compound  space group  case  method  remark  result
tantalum hemicarbide  P-3m1, No. 164  vacancy-mediated hafnium diffusion, substituting for Ta, as a complex with a vacant Ta site  RPBE on r²SCAN geometries  the same calculation in r2SCAN missed its lab check  activation energy of diffusion at a fixed vacancy concentration 3.15 eV
cubic indium oxide  -  interstitial fluorine atom, spin-polarized, total moment 1 μB at charge state 0 and 0 μB at charge state -1  HISS  such values missed their lab check  vertical emission energy if radiative (electron capture at charge 0) 0.23 eV
Au(111) surface carrying 3.4 adsorbed oxygen atoms per nm², with no termination before adsorption  -  reaction 1/2 O2(g) → O(surface), surface unit cell of 0.87 nm²  rev-vdW-DF2//r²SCAN+rVV10  r2SCAN+rVV10 missed its lab check; a rebuilt layer, which a real surface needn't reach  mean reaction energy (from zero up to this coverage) -0.11 eV; mean reaction energy (from 1.1 per nm² up to this coverage) -0.10 eV
amorphous phase of In-Ga-Zn-O with 4:1:1 cation stoichiometry  -  O atom (bonded to 3 In at 2.00 to 2.09 Å), defect-free, melt-quenched sample 6  r²SCAN  such values missed their lab check; a learned potential made the glass  quadrupole coupling C_Q of ¹⁷O 4.12 MHz; field-gradient asymmetry η 0.49
clean a-Al2O3 slab  -  surface Al atom (bonded to 4 O; 2.2 Å below the adsorbate-free surface's top heavy atom) beside intact adsorbed pyridine, at a coverage of 0.90/nm²  HSE06 ΔSCF on r²SCAN+rVV10 geometries  one small patch, and a learned potential made the glass; its calibration, in a metal, may not carry over; a bond of the surface opens  core-level Al 2p3/2 binding energy (from the vacuum level of the adsorbate-free surface, calibrated to one measured line) 80.35 eV
formation of Rh(SiH2Cl)(CO)4 from RhH(CO)4 and SiHCl via gas-phase insertion  -  -  transition-state theory with Eckart tunneling on ωB97M-V//ωB97X-D3(BJ)  this method missed its lab check on rates; may be far slower at low pressure  log10 of the reaction probability per collision (100 °C, high-pressure limit) -5.6; log10 of the reaction probability per collision (200 °C, high-pressure limit) -5.4; log10 of the reaction probability per collision (300 °C, high-pressure limit) -5.4; log10 of the reaction probability per collision (400 °C, high-pressure limit) -5.3
acid hydrolysis of the Si-O bond in SiH3-OH by aqueous H3O⁺  -  3 additional explicit H₂O, etchant at 1 mol L⁻¹, associative reaction path  ωB97M-V/C-PCM//B3LYP-D4  this method missed its lab check; the change with temperature is unreliable; probably too high, as the hydronium must stay beside the bond  log10 of the Eyring rate per bond in s⁻¹ (80 °C, 1 mol/L of etchant) 5.5; log10 of the Eyring rate per bond in s⁻¹ (160 °C, 1 mol/L of etchant) 5.5
Ge(100)-(2×1), with one H on each dimer atom  -  etch step (*Ge)2GeF2 + HF(g) + HF(g) → (*Ge)GeF3 + *GeH + HF(g) (HF breaking the Ge-Ge back bond, with a second HF as the proton's relay; once the site has reacted with 1 HF), 1.28 nm² cell  r²SCAN+rVV10  not checked against measurements  co-adsorption energy of both molecules before reaction (negative if bound) -0.97 eV; reaction energy (from the separated reactants to the separated products) -0.12 eV; reaction energy (from the separated reactants to the adsorbed products, before desorption) -0.42 eV; desorption energy of the gaseous product 0.29 eV
gaseous ZrCl4(PMe3)  -  name: tetrachloro(trimethylphosphine)zirconium  G0W0@ωB97X-D3(BJ)//ωB97X-D3(BJ)  not checked against measurements  binding energy of occupied level 7 (counted from the highest, with levels of like energy grouped) 12.8 eV; binding energy of occupied level 8 (counted from the highest, with levels of like energy grouped) 12.9 eV; binding energy of occupied level 9 (counted from the highest, with levels of like energy grouped) 13.2 eV; binding energy of occupied level 10 (counted from the highest, with levels of like energy grouped) 14.5 eV; binding energy of occupied level 11 (counted from the highest, with levels of like energy grouped) 15.0 eV; binding energy of occupied level 12 (counted from the highest, with levels of like energy grouped) 15.7 eV
beta-Ga2O3  C2/m  Bi on Ga's site, charge +1, spin 1/2, on the Ga site with 6 O at a mean 2.00 Å, about Cs symmetry, nucleus: Ga with 6 O at 1.93 to 2.09 Å, 5.52 Å from the atom with the most spin, mean of 2 alike  DD-PBE0 on HSE06 geometries  -  quadrupole coupling eQVzz/h of ⁶⁹Ga 12.0 MHz; net spin on the atom (in its Voronoi cell) 0.001 electrons
tantalum diboride  P6/mmm, No. 191  interstitial sodium atom  RPBE on r²SCAN geometries  not checked against measurements; it pushes an atom of B off its site  solution energy (against bulk Na) 11.43 eV
amorphous In-Zn oxide (In:Zn = 1:3)  -  Zn atom (bonded to 4 O at 1.90 to 2.03 Å) (the highest in coupling of 4 such), defect-free, quenched sample 5  HSE06 on r²SCAN geometries  such values missed their lab check; a learned potential made the glass  quadrupole coupling C_Q of ⁶⁷Zn 34.0 MHz
ordered Hf0.5Zr0.5O2  Pc, No. 7  carbon at the oxygen position neighboring gallium at the hafnium position, polar orthorhombic phase, alternating Hf/Zr (001) layers, charge state 0, S = 1/2, O site coordinated by 2 Hf and 1 Zr (average distance 2.11 Å), approximately C1 symmetry  PBEsol on HSE06 geometries  this charge is never the stable one  net spin on all the C atoms 0.70 electrons; net spin on all the Ga atoms 0.01 electrons; net spin on all the Hf atoms 0.02 electrons; net spin on all the O atoms 0.23 electrons; net spin on all the Zr atoms 0.03 electrons
glassy SiO_x at x = 1.75 (Si40O70 structural model)  -  reaction Si-O + H2 → Si-H + H-O of one molecule with one Si-O bond, at one 1.65 Å bond picked for a low transition state, with the attacked Si bonded to 2 O and 2 Si, and the leaving O to 2 Si at an angle of 146° to the bond, in the product  r²SCAN+rVV10  the glass is a bond-switching model  distance from the attacked Si to the leaving O 3.46 Å; distance from the attacked Si to the molecule's attacking H 1.47 Å; distance from the molecule's attacking H to the transferred H 1.94 Å; distance from the leaving O to the transferred H 0.96 Å
homogeneous gas reaction in which AlF3 and Ga(CH3)3 swap ligands to yield Al(CH3)F2 and Ga(CH3)2F  -  -  ωB97X-D3(BJ)  -  Al-F distance (reacting bond in the first reactant) 1.64 Å; Al-F Mayer bond order (reacting bond in the first reactant) 1.15; Hirshfeld charge on the Al in the first reactant 0.86 e; Ga-C distance (reacting bond in the second reactant) 1.97 Å; Ga-C Mayer bond order (reacting bond in the second reactant) 1.03; Hirshfeld charge on the Ga in the second reactant 0.52 e
titanium disilicide  Cmcm, No. 63  Co dissolved, chemical-potential range limited by precipitation of the pure elements or by vacancies forming spontaneously, without other compounds as competing phases  r²SCAN  this method missed its lab check  equilibrium activation energy of diffusion by Si vacancies, from its most stable site (Ti-rich) 1.19 eV; equilibrium activation energy of diffusion by Si vacancies, from its most stable site (Si-rich) 2.21 eV